First-principles data

ωB97M-V//ωB97X-D3(BJ) predicts that gaseous Bi(NH2)2⁻ (anion of: diamidobismuth) has a ground-state spin multiplicity of 1.
ωB97M-V//ωB97X-D3(BJ) gives gaseous SiFClI (name: chlorofluoroiodosilyl radical) a Si 3p share of the orbital emptied by vertical ionization of 30 %, a Si 3s share of the orbital emptied by vertical ionization of 25 %, a I 5p share of the orbital emptied by vertical ionization of 24 %, a Cl 3p share of the orbital emptied by vertical ionization of 12 %, a F 2p share of the orbital emptied by vertical ionization of 5 % and a share of the orbital emptied by vertical ionization that lies outside the free atoms' occupied shells of 5 %.
PBE0-D3(BJ) gives the gas-phase reaction Ga(MeCp) → Ga + MeCp a shortest Ga-C distance to the leaving ligand in the reactant of 2.404 Å, a longest Ga-C distance to the leaving ligand in the reactant of 2.429 Å, a total Wiberg-Mayer bond order to the leaving ligand of 1.29, a Bader charge on the leaving ligand in the reactant of -0.49 e and an electronic dissociation energy to unrelaxed fragments of 368 kJ/mol.
DFT-r2SCAN predicts that Si (Fd3̄m) (under (001)[110] shear, all other stress components relaxed) (remark: not checked against measurements) has an engineering shear strain at the peak stress of 28 %.
transition-state theory on optB88-vdW//r2SCAN+rVV10 predicts that the reaction RuCp2 → C10H9Ru* + H* (by C-H scission; RuCp2 = bis(cyclopentadienyl)ruthenium) at a full inhibitor layer of bis(dimethylamino)dimethylsilane (bound by SiMe2(NMe2)2 → SiC6H17N2* + ½ H2; 1.9 per nm²) on bare Ru(0001) (1.57 nm² cell, gas at 10 Pa) (remark: not checked against measurements; an unconfirmed saddle; the inhibitors move aside, over an unknown barrier; with estimated vibrations) has a Arrhenius activation energy of the reaction from the adsorbed state (250 °C) of 1.38 eV, a log10 of the rate constant of the reaction from the adsorbed state in s⁻¹ (250 °C) of -1.2, a log10 of the reverse rate constant in s⁻¹ (250 °C) of 7.7 and a log10 of the reaction probability per collision (250 °C) of -10.1.
HISS + transition-state theory with r2SCAN prefactors gives hydrogen interstitial in low-density a-InGaZnO₄ with a density of 5.53 g cm⁻³ (averaged over samples) (remark: a learned potential made the glass; the activation energy is too high, to judge by measurements) an activation energy of the defect's diffusivity (charge +1, 100 to 400 °C) of 1.40 eV.
r2SCAN+rVV10 predicts that the reaction O-SiMe3* + Sn(NMe2)4 → O-Sn(NMe2)3* + SiMe3(NMe2) (inhibitor's displacement; following O-H* + SiMe3(NMe2) → O-SiMe3* + HNMe2; the grafted Si is bonded to one O of the surface) on α-cristobalite SiO2(101) with 4.9 single silanols per nm² (1.63 nm² cell) has a length of the new Sn-O bond in the product of 1.95 Å.
DFT-PBEsol predicts that polar orthorhombic (Pca21) ZrO2 with Er on 6.25% of the cation sites and compensating vacancies on 1.56% of the O sites ((111) film at 0% biaxial strain, one quasi-random Zr30Er2O63 cell, single domain, axis 1 the long one and 3 along the polarization as counted from fluorite) (remark: not checked against measurements) has a piezoelectric constant e33 of -1.30 C/m², a piezoelectric constant e31 of -1.11 C/m², a piezoelectric constant e32 of -1.61 C/m², a piezoelectric constant e15 of -0.17 C/m² and a piezoelectric constant e24 of 0.77 C/m².